## HCOOH* → CHOH* + O* on Ir(111) precovered with 7.8 Cl/nm², slab cell with a surface area of 1.03 nm²
harmonic transition-state theory on rev-vdW-DF2 results
remark: this method missed its lab check on clean surfaces' barriers; the layer rearranges into a higher form than its reference, and a lower one may exist; the search may have missed a lower arrangement of the layer
log10 of the forward rate constant in s⁻¹ (200 °C): -6.4
log10 of the forward rate constant in s⁻¹ (300 °C): -3.5
log10 of the forward rate constant in s⁻¹ (400 °C): -1.5
log10 of the backward rate constant in s⁻¹ (300 °C, per site at unit coverages): 6.0
log10 of the reaction probability per collision from the gas (300 °C, if the layer doesn't block it): -16.8

## decomposition of surface-bound CH3OH to surface-bound CH3O and H on Mo(110) with 1.8 coadsorbed CH2CHCHCH2 per nm², slab cell with a surface area of 1.12 nm²
harmonic transition-state theory on rev-vdW-DF2 results
remark: this method missed its lab check on clean surfaces' barriers; the layer has a lower arrangement that the search missed
log10 of the forward rate constant in s⁻¹ (200 °C): 13.0
log10 of the forward rate constant in s⁻¹ (300 °C): 13.1
log10 of the forward rate constant in s⁻¹ (400 °C): 13.1
log10 of the backward rate constant in s⁻¹ (300 °C, per site at unit coverages): -1.8

## the reaction Ru(chd)(CO)* → Ru(chd)* + CO* on Ru(0001), chd: 1,3-cyclohexadiene
harmonic transition-state theory on r2SCAN+rVV10//rev-vdW-DF2 results
remark: the same calculation in rev-vdW-DF2 missed its lab check on barriers; an adsorbate's ring lies on the surface, and has nearly left its metal
log10 of the forward rate constant in s⁻¹ (200 °C): 6.5
log10 of the forward rate constant in s⁻¹ (300 °C): 7.8
log10 of the forward rate constant in s⁻¹ (400 °C): 8.8

## the reaction Zr(CH3)2Cp2* → Zr(CH3)Cp2* + CH3* on Al-terminated D023-ZrAl3(110)
harmonic transition-state theory on RPBE//rev-vdW-DF2 results
remark: the barrier may be too low, as DFT didn't follow the whole path; the barrier may be far too high, as the path may not begin at the reactant's lowest pose; the reactant is unbound in this method, so this means little
log10 of the forward rate constant in s⁻¹ (200 °C): 8.3
log10 of the forward rate constant in s⁻¹ (300 °C): 9.2
log10 of the forward rate constant in s⁻¹ (400 °C): 9.8

## reaction tmm* → CH2CCH2* + CH2* on Al-terminated NiAl(100), tmm: trimethylenemethane
harmonic transition-state theory on rev-vdW-DF2 results
remark: this method missed its lab check on barriers
log10 of the forward rate constant in s⁻¹ (200 °C): -7.3
log10 of the forward rate constant in s⁻¹ (300 °C): -3.7
log10 of the forward rate constant in s⁻¹ (400 °C): -1.1
log10 of the backward rate constant in s⁻¹ (300 °C, per site at unit coverages): -2.9

## Al–acac bond cleavage (Al(acac)* → Al* + acac*) on the Rh(100) facet, acac: acetylacetonate
harmonic transition-state theory on RPBE//rev-vdW-DF2 results
remark: DFT didn't follow the whole path
log10 of the forward rate constant in s⁻¹ (200 °C): 3.1
log10 of the forward rate constant in s⁻¹ (300 °C): 4.9
log10 of the forward rate constant in s⁻¹ (400 °C): 6.2
log10 of the backward rate constant in s⁻¹ (300 °C, per site at unit coverages): 9.7

## the reaction Al(acac)Cl2* → AlCl2* + acac* on Al-terminated Ni2Al3(10-11), acac: acetylacetonate
harmonic transition-state theory on optB88-vdW//rev-vdW-DF2 results
remark: the same calculation in rev-vdW-DF2 missed its lab check on barriers; DFT didn't follow the whole path
log10 of the forward rate constant in s⁻¹ (200 °C): 0.5
log10 of the forward rate constant in s⁻¹ (300 °C): 2.8
log10 of the forward rate constant in s⁻¹ (400 °C): 4.4
log10 of the backward rate constant in s⁻¹ (300 °C, per site at unit coverages): 5.5
log10 of the reaction probability per collision from the gas (300 °C): 0.0

## CC(O)CC(CF3)O* → CCCC(CF3)O* + O* step on the (101) face of Al/Cu-terminated θ-CuAl2
harmonic transition-state theory on optB88-vdW//rev-vdW-DF2 results
remark: the same calculation in rev-vdW-DF2 missed its lab check on barriers; the surface itself rearranges
log10 of the forward rate constant in s⁻¹ (200 °C): 3.6
log10 of the forward rate constant in s⁻¹ (300 °C): 5.3
log10 of the forward rate constant in s⁻¹ (400 °C): 6.6
log10 of the backward rate constant in s⁻¹ (300 °C, per site at unit coverages): -3.4

## reaction Ru(acac)2(CO)2* → Ru(CH3C(O)CC(CH3)O)(acac)(CO)2* + H* on Al-terminated RuAl(100) precovered with 14.9 Al per nm², 1.61 nm² cell, acac: acetylacetonate
harmonic transition-state theory on rev-vdW-DF2 results
remark: this method missed its lab check on clean surfaces' barriers; the program warned about an electronic state; an adsorbed state may be short-lived; the layer is metastable; may be too fast, as any rise to the separated fragments isn't counted
log10 of the forward rate constant in s⁻¹ (200 °C): -2.2
log10 of the forward rate constant in s⁻¹ (300 °C): 0.5
log10 of the forward rate constant in s⁻¹ (400 °C): 2.3

## the reaction Si2Cl6* → SiCl2SiCl3* + Cl* on Si-terminated CoSi2(111) precovered with 3.6 CO per nm², 1.12 nm² cell
harmonic transition-state theory on RPBE//rev-vdW-DF2 results
remark: may be too fast, as any rise to the separated fragments isn't counted; the reactant is unbound in this method, so this means little
log10 of the forward rate constant in s⁻¹ (200 °C): -5.2
log10 of the forward rate constant in s⁻¹ (300 °C): -2.1
log10 of the forward rate constant in s⁻¹ (400 °C): 0.1

## reaction SiH2Cl2* → SiH2Cl* + Cl* on Ni-terminated δ-Ni2Si(100) (axes b < a < c) precovered with 5.7 Cl per nm², slab cell with a surface area of 1.05 nm²
harmonic transition-state theory on RPBE//rev-vdW-DF2 results
remark: the layer rearranges into a higher form than its reference, and a lower one may exist; the barrier may be too high, as the path starts above the reactants' lowest state
log10 of the forward rate constant in s⁻¹ (200 °C): 3.3
log10 of the forward rate constant in s⁻¹ (300 °C): 5.0
log10 of the forward rate constant in s⁻¹ (400 °C): 6.1

## the reaction SiH3CH3* → CH3* + SiH3* on Si-terminated tetragonal MoSi2(112) precovered with 4.0 PF3 per nm², 1.24 nm² cell
harmonic transition-state theory on r2SCAN+rVV10//rev-vdW-DF2 results
remark: the same calculation in rev-vdW-DF2 missed its lab check on clean surfaces' barriers; the surface itself rearranges; the layer rearranges into a lower form than its reference; the layer has a lower arrangement that the search missed; counts from the reactant's rearranged layer; the top may be too high, as its layer is in a higher form than the reactant's; the search may have missed a lower arrangement of the layer; only an estimate, as no saddle converged
log10 of the forward rate constant in s⁻¹ (200 °C): -13.5
log10 of the forward rate constant in s⁻¹ (300 °C): -9.2
log10 of the forward rate constant in s⁻¹ (400 °C): -6.1